First-principles data

Compound & System & Theory & Interatomic distance d(Ti-N) [Å] \\
\hline
gaseous Ti(NMe2)⁺ & triplet, cation of: (dimethylamido)titanium & ωB97X-D3(BJ) & 1.827 \\